HSE06 hybrid DFT gives Mg3Y3Au2Ag (P-62m) a formation energy from the elements of -0.59 eV/atom. r2SCAN meta-GGA gives the Ta(Hf) defect in HfNb2Mo (F-43m) (on 1 of 8 sublattice sites) a density of states N(E) averaged over approximately E_F ± 0.4 eV of 1.309 states/eV per atom. mBEEF gives K2AuI2Br3 (P1) (remark: doubtful) an electron effective mass of 0.29 m_e. r2SCAN meta-GGA gives PtPd3Au2 (P4/mmm) a lattice parameter a of 2.813 Å and a c-axis lattice parameter of 11.98 Å.